| Crystal | Symmetry | Method | Result |
|---|---|---|---|
| TmAl intermetallic | Pbcm, #57 | r²SCAN | SC gap with 4f magnetism ignored 0.027 meV; λL (no 4f moments) 93 nm; superconducting coherence length without 4f magnetic moments 1600 nm; γ (with electron-phonon mass enhancement) 4.1 mJ/(K² mol of formula units); N_↑(EF) + N_↓(EF) 0.63 per eV per atom; plasma frequency 2.5 eV |
| Ho3Pd4Ge4 (holmium palladium germanide) | Immm, #71 | r²SCAN | SC gap with 4f magnetism ignored 0.33 meV; relative spread of the superconducting gap, neglecting 4f magnetic moments 55 %; λL (no 4f moments) 82 nm; superconducting coherence length without 4f magnetic moments 130 nm; γ (with electron-phonon mass enhancement) 25 mJ/(K² mol of formula units); N_↑(EF) + N_↓(EF) 0.60 per eV per atom |
| Ho2AlSi2 (holmium aluminum silicide) | Immm, #71 | r²SCAN | SC gap with 4f magnetism ignored 0.037 meV; λL (no 4f moments) 57 nm; superconducting coherence length without 4f magnetic moments 2200 nm; γ (with electron-phonon mass enhancement) 7.3 mJ/(K² mol of formula units); N_↑(EF) + N_↓(EF) 0.45 per eV per atom; plasma frequency 4.1 eV |
| PrPd2As2 (praseodymium palladium arsenide) | I4/mmm, #139 | r²SCAN | SC gap with 4f magnetism ignored 0.18 meV; relative spread of the superconducting gap, neglecting 4f magnetic moments 68 %; λL (no 4f moments) 55 nm; superconducting coherence length without 4f magnetic moments 510 nm; γ (with electron-phonon mass enhancement) 5.5 mJ/(K² mol of formula units); N_↑(EF) + N_↓(EF) 0.30 per eV per atom |
| NdMgPt | P-62m | r²SCAN | SC gap with 4f magnetism ignored 0.56 meV; relative spread of the superconducting gap, neglecting 4f magnetic moments 30 %; λL (no 4f moments) 75 nm; superconducting coherence length without 4f magnetic moments 71 nm; γ (with electron-phonon mass enhancement) 12 mJ/(K² mol of formula units); N_↑(EF) + N_↓(EF) 0.92 per eV per atom |
| ErNiGa intermetallic | Pnma, #62 | r²SCAN | SC gap with 4f magnetism ignored 0.11 meV; λL (no 4f moments) 66 nm; superconducting coherence length without 4f magnetic moments 530 nm; γ (with electron-phonon mass enhancement) 5.7 mJ/(K² mol of formula units); N_↑(EF) + N_↓(EF) 0.53 per eV per atom; plasma frequency 3.7 eV |
| ErNiGa4 intermetallic | Cmcm, #63 | r²SCAN | SC gap with 4f magnetism ignored 0.097 meV; λL (no 4f moments) 49 nm; superconducting coherence length without 4f magnetic moments 1000 nm; γ (with electron-phonon mass enhancement) 6.3 mJ/(K² mol of formula units); N_↑(EF) + N_↓(EF) 0.31 per eV per atom; plasma frequency 4.9 eV |
| TbAu2Al2 intermetallic | P4/nmm, #129 | r²SCAN | SC gap with 4f magnetism ignored 0.071 meV; λL (no 4f moments) 43 nm; superconducting coherence length without 4f magnetic moments 1500 nm; γ (with electron-phonon mass enhancement) 7.1 mJ/(K² mol of formula units); N_↑(EF) + N_↓(EF) 0.41 per eV per atom; plasma frequency 5.6 eV |
| DyNiGe (dysprosium nickel germanide) | Pnma, #62 | r²SCAN | SC gap with 4f magnetism ignored 0.11 meV; λL (no 4f moments) 66 nm; superconducting coherence length without 4f magnetic moments 530 nm; γ (with electron-phonon mass enhancement) 5.8 mJ/(K² mol of formula units); N_↑(EF) + N_↓(EF) 0.56 per eV per atom; plasma frequency 3.6 eV |
| Er3Ni6Ga2 | Im-3m | r²SCAN | SC gap with 4f magnetism ignored 0.082 meV; λL (no 4f moments) 110 nm; superconducting coherence length without 4f magnetic moments 390 nm; γ (with electron-phonon mass enhancement) 22 mJ/(K² mol of formula units); N_↑(EF) + N_↓(EF) 0.59 per eV per atom; plasma frequency 2.2 eV |
| hexagonal AlPdTb | - | r²SCAN | SC gap with 4f magnetism ignored 0.097 meV; λL (no 4f moments) 63 nm; superconducting coherence length without 4f magnetic moments 620 nm; γ (with electron-phonon mass enhancement) 6.6 mJ/(K² mol of formula units); N_↑(EF) + N_↓(EF) 0.63 per eV per atom; plasma frequency 3.8 eV |
| DyCuAl intermetallic | P-62m, #189 | r²SCAN | SC gap with 4f magnetism ignored 0.075 meV; λL (no 4f moments) 62 nm; superconducting coherence length without 4f magnetic moments 810 nm; γ (with electron-phonon mass enhancement) 6.2 mJ/(K² mol of formula units); N_↑(EF) + N_↓(EF) 0.61 per eV per atom; plasma frequency 3.8 eV |
| NdTl3 | Pm-3m | r²SCAN | SC gap with 4f magnetism ignored 0.16 meV; relative spread of the superconducting gap, neglecting 4f magnetic moments 18 %; λL (no 4f moments) 41 nm; superconducting coherence length without 4f magnetic moments 740 nm; γ (with electron-phonon mass enhancement) 7.1 mJ/(K² mol of formula units); N_↑(EF) + N_↓(EF) 0.48 per eV per atom |
| Heusler DyPd2Sn | - | r²SCAN | SC gap with 4f magnetism ignored 1.1 meV; relative spread of the superconducting gap, neglecting 4f magnetic moments 47 %; λL (no 4f moments) 70 nm; superconducting coherence length without 4f magnetic moments 44 nm; γ (with electron-phonon mass enhancement) 11 mJ/(K² mol of formula units); N_↑(EF) + N_↓(EF) 0.46 per eV per atom |
| NdPt5 | P6/mmm | r²SCAN | SC gap with 4f magnetism ignored 0.11 meV; λL (no 4f moments) 46 nm; superconducting coherence length without 4f magnetic moments 720 nm; γ (with electron-phonon mass enhancement) 14 mJ/(K² mol of formula units); N_↑(EF) + N_↓(EF) 0.64 per eV per atom; plasma frequency 5.2 eV |
| NdAu2In | Fm-3m | r²SCAN | SC gap with 4f magnetism ignored 0.40 meV; relative spread of the superconducting gap, neglecting 4f magnetic moments 42 %; λL (no 4f moments) 49 nm; superconducting coherence length without 4f magnetic moments 220 nm; γ (with electron-phonon mass enhancement) 7.3 mJ/(K² mol of formula units); N_↑(EF) + N_↓(EF) 0.38 per eV per atom |